Calculated properties

β-PbF2 (111) facet, reaction Pb* + 2 F* + HI(g) → Pb vacancy + PbFI(g) + HF(g) at a top Pb atom (originally bonded to 7 F), 1.35 nm² cell; HSE06-D3(BJ)//r²SCAN+rVV10 (remark: r2SCAN+rVV10 missed its lab check on which materials etch; may include a rearrangement of the surface; the vacancy's form may be peculiar to r2SCAN+rVV10); overall reaction energy per atom removed: 2.43 eV
fluorinated monoclinic HfO2(-111) surface at a F coverage of 18.3 nm⁻², reaction Hf* + 4 F* + 3 H(Me2amd)(g) → Hf vacancy + HfF(Me2amd)3(g) + 3 HF(g) (Me2amd = N,N'-dimethylacetamidinate) at a top Hf atom (originally bonded to 6 F; already out on the surface, 6.3 Å from its lattice site), in a rebuilt form of the surface, 1.31 nm² cell; RPBE//r²SCAN+rVV10 (remark: r2SCAN+rVV10 missed its lab check on which materials etch; the surface has many rebuilt forms, and lower ones may exist; the surface is metastable, as it has a lower form); overall reaction energy per atom removed: 3.29 eV
α-AlF3(01-12) with one added AlF3 unit, reaction Al* + 3 F* + 2 iPrOH(g) → AlF(OiPr)2(g) + 2 HF(g) at the added Al atom (originally bonded to 5 F), 1.92 nm² cell; r²SCAN+rVV10 (remark: this method missed its lab check on which materials etch); overall reaction energy per atom removed: 4.47 eV